With PET-OMat-S (machine-learned potential), we obtain for SrAg$_{3}$Ga$_{2}$ in P6/mmm a shear modulus (Hill average) of 22.81 GPa, a Young's modulus (Hill average) of 60.51 GPa, an elastic constant C11 of 86.25 GPa, an elastic constant C12 of 42.67 GPa, an elastic constant C13 of 40.85 GPa and an elastic constant C33 of 103.4 GPa.